Computed values

## orthorhombic LiMgIr$_4$Sn$_4$ (Pmm2, #25), periodic 1/1 multilayer
r2SCAN results
mean distance from Li to its 12 nearest neighbours: 2.921 Å